[r2SCAN] Ag2AuSbS4 [Pmn2_1]: average electron effective mass = 0.32 mₑ